DFT results

Within DFT-PBEsol, B2 MgLa (Pm-3m, no. 221) (r²SCAN geometry) is found to have a ρ₀λ figure of merit in the constant-mean-free-path approximation of 15.7 ×10⁻¹⁶ Ω m².
Within r2SCAN + SOC, orthorhombic PdScSi (Pnma, no. 62) (r2SCAN-relaxed structure, b < a < c) is found to have a ρ₀λ product along a (constant mean free path approximation) of 31.8 ×10⁻¹⁶ Ω m², a ρλ along the b axis at constant λ of 9.88 ×10⁻¹⁶ Ω m², a ρ₀λ product along c (constant mean free path approximation) of 32.3 ×10⁻¹⁶ Ω m² and a resistivity-mean free path product ρλ in the constant-λ approximation (from the orientationally averaged conductivity) of 18.3 ×10⁻¹⁶ Ω m².
iridium (r²SCAN geometry) was studied in DFT-PBEsol, where its ρ₀λ figure of merit in the constant-mean-free-path approximation equals 3.70 ×10⁻¹⁶ Ω m².
beta-WB (Cmcm) (r2SCAN structure, axes c < a < b) was studied in LAK, where its ρ₀λ product along a (constant mean free path approximation) equals 9.12 ×10⁻¹⁶ Ω m², its ρλ along the b axis at constant λ equals 7.65 ×10⁻¹⁶ Ω m², its ρ₀λ product along c (constant mean free path approximation) equals 5.70 ×10⁻¹⁶ Ω m² and its resistivity-mean free path product ρλ in the constant-λ approximation (from the orientationally averaged conductivity) equals 7.22 ×10⁻¹⁶ Ω m².
Within DFT-PBEsol, hexagonal AlSrGe (P-6m2, no. 187) (r²SCAN geometry) (remark: the lattice has imaginary phonons at 295 K in one or more functionals) is found to have a ρ₀λ product along a (constant mean free path approximation) of 16.7 ×10⁻¹⁶ Ω m², a ρ₀λ product along c (constant mean free path approximation) of 23.9 ×10⁻¹⁶ Ω m² and a resistivity-mean free path product ρλ in the constant-λ approximation (from the orientationally averaged conductivity) of 18.6 ×10⁻¹⁶ Ω m².
Sc4Rh7Ge6 (Im-3m) (r2SCAN structure) was studied in hybrid DFT (HSE06), where its ρ₀λ figure of merit in the constant-mean-free-path approximation equals 22.8 ×10⁻¹⁶ Ω m².
Within hybrid DFT (HSE06), Al5W (P6322) (r2SCAN structure) is found to have a ρ₀λ product along a (constant mean free path approximation) of 23.5 ×10⁻¹⁶ Ω m², a ρ₀λ product along c (constant mean free path approximation) of 30.2 ×10⁻¹⁶ Ω m² and a resistivity-mean free path product ρλ in the constant-λ approximation (from the orientationally averaged conductivity) of 25.3 ×10⁻¹⁶ Ω m².
orthorhombic In4RhCa (Pmma, no. 51) (structure optimized with r2SCAN, axes chosen so that a > c > b) was studied in DFT (r2SCAN), where its ρ₀λ product along a (constant mean free path approximation) equals 39.5 ×10⁻¹⁶ Ω m², its ρλ along the b axis at constant λ equals 20.3 ×10⁻¹⁶ Ω m², its ρ₀λ product along c (constant mean free path approximation) equals 36.0 ×10⁻¹⁶ Ω m² and its resistivity-mean free path product ρλ in the constant-λ approximation (from the orientationally averaged conductivity) equals 29.3 ×10⁻¹⁶ Ω m².
Chevrel phase Mo6InSe8 (R-3, no. 148) (r²SCAN geometry) was studied in DFT (r2SCAN), where its ρ₀λ product along a (constant mean free path approximation) equals 44.2 ×10⁻¹⁶ Ω m², its ρ₀λ product along c (constant mean free path approximation) equals 39.3 ×10⁻¹⁶ Ω m² and its resistivity-mean free path product ρλ in the constant-λ approximation (from the orientationally averaged conductivity) equals 42.4 ×10⁻¹⁶ Ω m².
Within DFT-PBEsol, CsCl-type TlCa (r²SCAN geometry) is found to have a ρ₀λ figure of merit in the constant-mean-free-path approximation of 11.7 ×10⁻¹⁶ Ω m².
Within DFT-PBEsol, orthorhombic zirconium ruthenium phosphide (Pnma, no. 62) (r2SCAN-relaxed structure, b < a < c) is found to have a ρ₀λ product along a (constant mean free path approximation) of 21.0 ×10⁻¹⁶ Ω m², a ρλ along the b axis at constant λ of 17.9 ×10⁻¹⁶ Ω m², a ρ₀λ product along c (constant mean free path approximation) of 14.0 ×10⁻¹⁶ Ω m² and a resistivity-mean free path product ρλ in the constant-λ approximation (from the orientationally averaged conductivity) of 17.1 ×10⁻¹⁶ Ω m².
rhombohedral Rh3Se8 (R-3, no. 148) (r²SCAN geometry) was studied in r2SCAN + SOC, where its ρ₀λ product along a (constant mean free path approximation) equals 26.7 ×10⁻¹⁶ Ω m², its ρ₀λ product along c (constant mean free path approximation) equals 142 ×10⁻¹⁶ Ω m² and its resistivity-mean free path product ρλ in the constant-λ approximation (from the orientationally averaged conductivity) equals 36.6 ×10⁻¹⁶ Ω m².
Within DFT (r2SCAN), hexagonal yttrium disilicide (P6/mmm, no. 191) (r²SCAN geometry) (remark: the lattice has imaginary phonons at 295 K in one or more functionals) is found to have a ρ₀λ product along a (constant mean free path approximation) of 6.73 ×10⁻¹⁶ Ω m², a ρ₀λ product along c (constant mean free path approximation) of 12.9 ×10⁻¹⁶ Ω m² and a resistivity-mean free path product ρλ in the constant-λ approximation (from the orientationally averaged conductivity) of 8.00 ×10⁻¹⁶ Ω m².
monoclinic molybdenum tetraphosphide (C2/c, no. 15) (geometry optimized at the r²SCAN level, axis convention a < c < b) was studied in hybrid DFT (HSE06) (remark: its Fermi surface is small, so slight doping could change this greatly; this method found a gap on its coarse mesh, which may be false), where its resistivity-mean free path product ρλ in the constant-λ approximation (from the orientationally averaged conductivity) equals 2950 ×10⁻¹⁶ Ω m².
Within DFT-PBEsol, Heusler InCu2Lu (remark: not checked against measurements) is found to have a ρ₀λ figure of merit in the constant-mean-free-path approximation of 13.2 ×10⁻¹⁶ Ω m².
Within DFT-PBEsol, monoclinic Ni7Zr2 (C2/m, no. 12) (geometry optimized at the r²SCAN level, axis convention a < c < b) is found to have a resistivity-mean free path product ρλ in the constant-λ approximation (from the orientationally averaged conductivity) of 13.1 ×10⁻¹⁶ Ω m².
Within DFT-PBEsol, trigonal IrGe4 (P3121, no. 152) (r²SCAN geometry) is found to have a ρ₀λ product along a (constant mean free path approximation) of 54.6 ×10⁻¹⁶ Ω m², a ρ₀λ product along c (constant mean free path approximation) of 22.2 ×10⁻¹⁶ Ω m² and a resistivity-mean free path product ρλ in the constant-λ approximation (from the orientationally averaged conductivity) of 36.8 ×10⁻¹⁶ Ω m².
C15 Cu2Mg was studied in DFT-PBEsol (remark: not checked against measurements), where its ρ₀λ figure of merit in the constant-mean-free-path approximation equals 8.09 ×10⁻¹⁶ Ω m².
trigonal Y2CH2 (P-3m1, no. 164) (r²SCAN geometry) was studied in r2SCAN + SOC, where its ρ₀λ product along a (constant mean free path approximation) equals 162 ×10⁻¹⁶ Ω m², its ρ₀λ product along c (constant mean free path approximation) equals 113 ×10⁻¹⁶ Ω m² and its resistivity-mean free path product ρλ in the constant-λ approximation (from the orientationally averaged conductivity) equals 141 ×10⁻¹⁶ Ω m².
Within hybrid DFT (HSE06), tetragonal BaNi2As2 (I4/mmm) (r2SCAN structure) is found to have a ρ₀λ product along a (constant mean free path approximation) of 9.41 ×10⁻¹⁶ Ω m², a ρ₀λ product along c (constant mean free path approximation) of 33.0 ×10⁻¹⁶ Ω m² and a resistivity-mean free path product ρλ in the constant-λ approximation (from the orientationally averaged conductivity) of 12.4 ×10⁻¹⁶ Ω m².
orthorhombic CaLiSi2 (Pnma, no. 62) (r2SCAN-relaxed structure, b < a < c) was studied in LAK, where its ρ₀λ product along a (constant mean free path approximation) equals 39.1 ×10⁻¹⁶ Ω m², its ρλ along the b axis at constant λ equals 16.1 ×10⁻¹⁶ Ω m², its ρ₀λ product along c (constant mean free path approximation) equals 48.9 ×10⁻¹⁶ Ω m² and its resistivity-mean free path product ρλ in the constant-λ approximation (from the orientationally averaged conductivity) equals 27.8 ×10⁻¹⁶ Ω m².
tetragonal Ga5Ni (I4/mcm, no. 140) (r²SCAN geometry) was studied in LAK, where its ρ₀λ product along a (constant mean free path approximation) equals 29.8 ×10⁻¹⁶ Ω m², its ρ₀λ product along c (constant mean free path approximation) equals 11.6 ×10⁻¹⁶ Ω m² and its resistivity-mean free path product ρλ in the constant-λ approximation (from the orientationally averaged conductivity) equals 19.6 ×10⁻¹⁶ Ω m².
rhombohedral Ir3La (R-3m, no. 166) (r²SCAN geometry) was studied in LAK, where its ρ₀λ product along a (constant mean free path approximation) equals 17.5 ×10⁻¹⁶ Ω m², its ρ₀λ product along c (constant mean free path approximation) equals 17.0 ×10⁻¹⁶ Ω m² and its resistivity-mean free path product ρλ in the constant-λ approximation (from the orientationally averaged conductivity) equals 17.3 ×10⁻¹⁶ Ω m².
tetragonal Mg2BaGe2 (I4/mmm, no. 139) (r²SCAN geometry) was studied in DFT-PBEsol, where its ρ₀λ product along a (constant mean free path approximation) equals 43.4 ×10⁻¹⁶ Ω m², its ρ₀λ product along c (constant mean free path approximation) equals 32.3 ×10⁻¹⁶ Ω m² and its resistivity-mean free path product ρλ in the constant-λ approximation (from the orientationally averaged conductivity) equals 38.9 ×10⁻¹⁶ Ω m².
hexagonal RuScP (P-62m, no. 189) (r²SCAN geometry) was studied in hybrid DFT (HSE06), where its ρ₀λ product along a (constant mean free path approximation) equals 129 ×10⁻¹⁶ Ω m², its ρ₀λ product along c (constant mean free path approximation) equals 6.78 ×10⁻¹⁶ Ω m² and its resistivity-mean free path product ρλ in the constant-λ approximation (from the orientationally averaged conductivity) equals 18.4 ×10⁻¹⁶ Ω m².
Within DFT (r2SCAN), hexagonal titanium aluminum carbide 312 (P63/mmc, no. 194) (remark: not checked against measurements) is found to have a ρ₀λ product along a (constant mean free path approximation) of 14.9 ×10⁻¹⁶ Ω m², a ρ₀λ product along c (constant mean free path approximation) of 65.1 ×10⁻¹⁶ Ω m² and a product of bulk resistivity and electron mean free path, averaged over current directions, with constant mean free path of 20.1 ×10⁻¹⁶ Ω m².
TaCoSi (Pnma) (r2SCAN structure, axes b < a < c) was studied in hybrid DFT (HSE06), where its ρ₀λ product along a (constant mean free path approximation) equals 72.6 ×10⁻¹⁶ Ω m², its ρλ along the b axis at constant λ equals 39.4 ×10⁻¹⁶ Ω m², its ρ₀λ product along c (constant mean free path approximation) equals 55.4 ×10⁻¹⁶ Ω m² and its resistivity-mean free path product ρλ in the constant-λ approximation (from the orientationally averaged conductivity) equals 52.4 ×10⁻¹⁶ Ω m².
Pd3Pb2Se2 (R-3m) (r2SCAN structure) was studied in DFT (r2SCAN), where its ρ₀λ product along a (constant mean free path approximation) equals 44.9 ×10⁻¹⁶ Ω m², its ρ₀λ product along c (constant mean free path approximation) equals 36.4 ×10⁻¹⁶ Ω m² and its resistivity-mean free path product ρλ in the constant-λ approximation (from the orientationally averaged conductivity) equals 41.7 ×10⁻¹⁶ Ω m².
Within hybrid DFT (HSE06), tetragonal In3Zr (I4/mmm, no. 139) (r²SCAN geometry) is found to have a ρ₀λ product along a (constant mean free path approximation) of 18.5 ×10⁻¹⁶ Ω m², a ρ₀λ product along c (constant mean free path approximation) of 41.5 ×10⁻¹⁶ Ω m² and a resistivity-mean free path product ρλ in the constant-λ approximation (from the orientationally averaged conductivity) of 22.7 ×10⁻¹⁶ Ω m².
rhombohedral Tl2Pd3S2 (R-3m, no. 166) (r²SCAN geometry) was studied in hybrid DFT (HSE06), where its ρ₀λ product along a (constant mean free path approximation) equals 24.1 ×10⁻¹⁶ Ω m², its ρ₀λ product along c (constant mean free path approximation) equals 32.3 ×10⁻¹⁶ Ω m² and its resistivity-mean free path product ρλ in the constant-λ approximation (from the orientationally averaged conductivity) equals 26.3 ×10⁻¹⁶ Ω m².
Within TASK, C49 HfSi2 (Cmcm) (remark: not checked against measurements) is found to have a ρ₀λ product along a (constant mean free path approximation) of 21.2 ×10⁻¹⁶ Ω m², a ρλ along the b axis at constant λ of 43.8 ×10⁻¹⁶ Ω m², a ρ₀λ product along c (constant mean free path approximation) of 16.8 ×10⁻¹⁶ Ω m² and a product of bulk resistivity and electron mean free path, averaged over current directions, with constant mean free path of 23.1 ×10⁻¹⁶ Ω m².
Within r2SCAN + SOC, hexagonal PbTi2C (P63/mmc, no. 194) (r²SCAN geometry) is found to have a ρ₀λ product along a (constant mean free path approximation) of 9.81 ×10⁻¹⁶ Ω m², a ρ₀λ product along c (constant mean free path approximation) of 53.6 ×10⁻¹⁶ Ω m² and a resistivity-mean free path product ρλ in the constant-λ approximation (from the orientationally averaged conductivity) of 13.5 ×10⁻¹⁶ Ω m².